Computed values

PBE gives HfZr2TaSi4 (Pmm2) a density of electronic states g(E) within roughly 0.2 eV on either side of the Fermi level of 0.469 states/eV per atom.
r2SCAN predicts that a two-dimensional structure of TaSnSe2S2 has a density of electronic states g(E) within roughly 0.2 eV on either side of the Fermi level of 0.358 states/eV per atom.
r2SCAN predicts that L12 scandium trialuminide has a density of electronic states g(E) within roughly 0.2 eV on either side of the Fermi level of 0.288 states/eV per atom.
LDA predicts that titanium nickelide (R-3m) (at 9 GPa) has a density of electronic states g(E) within roughly 0.2 eV on either side of the Fermi level of 1.133 states/eV per atom, an average Fermi velocity of 3.349 10⁵ m/s and a ΔH relative to the CsCl structure type of 268.5 meV/atom.
PW91 predicts that rock-salt yttrium monoselenide (at 2 GPa) has a density of electronic states g(E) within roughly 0.2 eV on either side of the Fermi level of 0.506 states/eV per atom and an average Fermi velocity of 8.339 10⁵ m/s.
SCAN gives AgAl (P-6m2) (-0.8% biaxial strain in the (0001) plane) a density of electronic states g(E) within roughly 0.2 eV on either side of the Fermi level of 0.228 states/eV per atom, an average Fermi velocity of 10.11 10⁵ m/s, a strain energy of 1.404 meV/atom and a mean in-plane stress σ∥ (positive = tensile) of -0.877 GPa.
LDA gives indium metal (I41/amd) a density of electronic states g(E) within roughly 0.2 eV on either side of the Fermi level of 0.514 states/eV per atom and an average Fermi velocity of 13.41 10⁵ m/s.
vdW-DF-cx predicts that Si5C3Ge2 (Imm2) has a density of electronic states g(E) within roughly 0.2 eV on either side of the Fermi level of 0.185 states/eV per atom.
vdW-DF-cx gives InVCSn (P3m1) (at 0.5 GPa) a density of electronic states g(E) within roughly 0.2 eV on either side of the Fermi level of 0.667 states/eV per atom, an average Fermi velocity of 2.856 10⁵ m/s, a spin polarization ratio near the Fermi energy of 38.54 % and a largest local magnetic moment (spin contribution) of 0.649 μB.
WC gives L10 NiFe (P4/mmm) (+1% biaxial strain in the (001) plane) a density of electronic states g(E) within roughly 0.2 eV on either side of the Fermi level of 0.659 states/eV per atom, an average Fermi velocity of 4.394 10⁵ m/s, a spin polarization ratio near the Fermi energy of -46.21 % and a largest local magnetic moment (spin contribution) of 2.627 μB. When unstrained Fe0.5Ni0.5 (alloy, Fm-3m) is measured, the ordered moment is 2.54 μB (single crystal, for Fe, 300 K, disordered, neutron scattering).
PBE gives Si7C (Amm2) a density of electronic states g(E) within roughly 0.2 eV on either side of the Fermi level of 0.085 states/eV per atom.
PBEsol predicts that barium manganese arsenide (I4/mmm) (remark: doubtful) has a density of electronic states g(E) within roughly 0.2 eV on either side of the Fermi level of 0.205 states/eV per atom.